Simulation summary

HfPtS4 (P2/m, #10), -2.4% biaxial strain in the (100) plane / rev-vdW-DF2 / unit-cell edge length a: 5.861 Å / b lattice parameter: 3.516 Å / lattice parameter c: 5.753 Å / calculated density: 7.032 g/cm^3 / mean nearest-neighbour distance: 2.443 Å / min. Hf–1NN distance: 2.522 Å
rock salt SrTe (Fm-3m, #225) / r²SCAN / unit-cell edge length a: 6.712 Å / calculated density: 4.728 g/cm^3 / mean nearest-neighbour distance: 3.356 Å; vs measured: a = 6.65 Å (rock salt), density = 4.83 g/cm³ (rock-salt)
Ti2S3Te (P3m1), +1% biaxial strain in the (0001) plane / PBE+D3(BJ) / unit-cell edge length a: 3.397 Å / lattice parameter c: 12.18 Å / calculated density: 4.359 g/cm^3 / mean nearest-neighbour distance: 2.489 Å / min. S–1NN distance: 2.375 Å / longest center-to-vertex distance in the S coordination polyhedron: 2.464 Å
Zr2HfO6 (I4/mmm, #139), at 6 GPa / r²SCAN / unit-cell edge length a: 3.561 Å / lattice parameter c: 15.11 Å / calculated density: 7.922 g/cm^3 / mean nearest-neighbour distance: 2.177 Å
BaZrCo2Zn8 (P-6m2, #187), no spin / GGA-PBE / unit-cell edge length a: 5.212 Å / lattice parameter c: 8.524 Å / calculated density: 7.199 g/cm^3 / mean nearest-neighbour distance: 2.640 Å
Nd2NiO4 (I4/mmm, #139), +2% biaxial strain in the (110) plane / GGA-PBEsol / unit-cell edge length a: 3.846 Å / lattice parameter c: 12.10 Å / calculated density: 7.633 g/cm^3 / mean nearest-neighbour distance: 2.137 Å / min. Ni–1NN distance: 1.923 Å / longest center-to-vertex distance in the Ni coordination polyhedron: 1.923 Å; vs measured: unstrained Nd2NiO4 (K2MgF4 type, I4/mmm): a = 3.81, c = 12.31 Å
MnFePtNi9 (P4mm, #99), -2.4% biaxial strain in the (110) plane / GGA-PBEsol / unit-cell edge length a: 3.527 Å / lattice parameter c: 10.35 Å / calculated density: 10.77 g/cm^3 / mean nearest-neighbour distance: 2.430 Å / min. Fe–1NN distance: 2.420 Å / longest center-to-vertex distance in the Fe coordination polyhedron: 2.547 Å
BaSrPb2O6 (Imm2, #44) / r²SCAN / unit-cell edge length a: 6.007 Å / b lattice parameter: 8.461 Å / lattice parameter c: 6.059 Å / calculated density: 7.930 g/cm^3 / mean nearest-neighbour distance: 2.254 Å
BaCa2Ti3O9 (Cmmm, #65), at 6 GPa / r²SCAN / unit-cell edge length a: 5.483 Å / b lattice parameter: 16.37 Å / lattice parameter c: 3.865 Å / calculated density: 4.835 g/cm^3 / mean nearest-neighbour distance: 2.073 Å / min. O–1NN distance: 1.906 Å
CuGaBTe4 (I-4, #82) / GGA-PBE / unit-cell edge length a: 5.549 Å / lattice parameter c: 12.08 Å / calculated density: 5.843 g/cm^3 / mean nearest-neighbour distance: 2.397 Å
KV3Ge2O9 (P6_3/mmc, #194) / PBE+U / unit-cell edge length a: 5.995 Å / lattice parameter c: 13.81 Å
cubic ZrO2, at 3 GPa / GGA-PBEsol / unit-cell edge length a: 5.048 Å / calculated density: 6.363 g/cm^3 / mean nearest-neighbour distance: 2.186 Å / min. Zr–1NN distance: 2.186 Å / longest center-to-vertex distance in the Zr coordination polyhedron: 2.186 Å / ΔV/V0: -1.141 %; vs measured: ZrO2 (cubic, Fm-3m) at ambient pressure: a = 5.09 Å (high-temperature phase), density = 5.89 g/cm³ (single crystal)
MgZnIn4O8 (F-43m) / GGA-PBEsol / unit-cell edge length a: 8.944 Å / calculated density: 6.285 g/cm^3 / mean nearest-neighbour distance: 2.070 Å
VNbO4 (P21), no spin / GGA-PBE / unit-cell edge length a: 5.569 Å / b lattice parameter: 4.776 Å / lattice parameter c: 5.574 Å / calculated density: 5.241 g/cm^3 / mean nearest-neighbour distance: 1.974 Å
InGaO3 (R3c, #161), -1.5% biaxial strain in the (11-20) plane / GGA-PBE / unit-cell edge length a: 5.286 Å / lattice parameter c: 13.83 Å / calculated density: 6.830 g/cm^3 / mean nearest-neighbour distance: 1.990 Å / min. O–1NN distance: 1.948 Å / longest center-to-vertex distance in the O coordination polyhedron: 2.284 Å
Co2PtNiSi4 (Pm), at 1.5 GPa / GGA-PBEsol / unit-cell edge length a: 5.171 Å / b lattice parameter: 3.308 Å / lattice parameter c: 5.787 Å / calculated density: 8.119 g/cm^3 / mean nearest-neighbour distance: 2.284 Å / min. Si–1NN distance: 2.222 Å
ScZnInO4 (R3m, #160), +0.5% biaxial strain in the (0001) plane / GGA-PBEsol / unit-cell edge length a: 3.418 Å / lattice parameter c: 26.31 Å / calculated density: 5.412 g/cm^3 / mean nearest-neighbour distance: 2.033 Å / min. In–1NN distance: 2.211 Å / longest center-to-vertex distance in the In coordination polyhedron: 2.240 Å
K6Si2O7 (P2_1/c, #14), at 8 GPa / r²SCAN / unit-cell edge length a: 6.135 Å / b lattice parameter: 8.614 Å / lattice parameter c: 10.33 Å / calculated density: 2.981 g/cm^3 / mean nearest-neighbour distance: 1.994 Å / min. K–1NN distance: 2.510 Å
BaLaFe2O6 (Fm-3m, #225), -1% uniaxial strain along [111] / GGA-PBEsol / unit-cell edge length a: 7.686 Å / calculated density: 7.081 g/cm^3 / mean nearest-neighbour distance: 2.078 Å / min. La–1NN distance: 2.706 Å / longest center-to-vertex distance in the La coordination polyhedron: 2.729 Å / mean lateral strain ε_lat: 0.248 %
K5Sr2Sb3 (I4/mmm, #139) / GGA-PBE / unit-cell edge length a: 5.739 Å / lattice parameter c: 25.79 Å / calculated density: 2.878 g/cm^3 / mean nearest-neighbour distance: 3.562 Å
Mo2SSe3, freestanding sheet, -3% uniaxial strain along a shortest lattice vector / GGA-PBEsol / unit-cell edge length a: 3.137 Å / b lattice parameter: 5.632 Å / mean nearest-neighbour distance: 2.443 Å / separation of the outermost nuclei along the surface normal: 3.405 Å / min. S–1NN distance: 2.379 Å / longest center-to-vertex distance in the S coordination polyhedron: 2.396 Å
PtNiSi2 (Pmn2_1, #31) / GGA-PBE / unit-cell edge length a: 3.519 Å / b lattice parameter: 5.403 Å / lattice parameter c: 5.840 Å / calculated density: 9.269 g/cm^3 / mean nearest-neighbour distance: 2.367 Å / min. Ni–1NN distance: 2.372 Å
matlockite-type SrFCl (P4/nmm, #129), +1.2% biaxial strain in the (001) plane / GGA-PBEsol / unit-cell edge length a: 4.141 Å / lattice parameter c: 6.828 Å / calculated density: 4.030 g/cm^3 / mean nearest-neighbour distance: 2.665 Å / min. F–1NN distance: 2.484 Å / longest center-to-vertex distance in the F coordination polyhedron: 2.484 Å; vs measured: unstrained SrFCl (PbFCl type, P4/nmm): a = 4.126 Å
GaIn2BN4 (Pm) / GGA-PBE / unit-cell edge length a: 5.348 Å / b lattice parameter: 3.317 Å / lattice parameter c: 5.575 Å / calculated density: 6.150 g/cm^3 / mean nearest-neighbour distance: 1.815 Å / conventional unit-cell parameter β: 91.28 degrees